Calculated properties

PBE run on IrCuAl4 (100) in I422, #97, 6.1 Å thin film finished: density of states N(E) averaged over approximately EF ± 0.2 eV = 0.403 states/eV per atom
PBE run on MoGeSi (110) in I4mm, #107, 9.3 Å thin film finished: density of states N(E) averaged over approximately EF ± 0.2 eV = 0.555 states/eV per atom
r2SCAN run on MgIr2Si (110) in Fm-3m, #225, 8.4 Å thin film finished: density of states N(E) averaged over approximately EF ± 0.2 eV = 0.456 states/eV per atom
WC run on RhAl3 (111) in Pm-3m, #221, 17.7 Å thin film finished: density of states N(E) averaged over approximately EF ± 0.2 eV = 0.278 states/eV per atom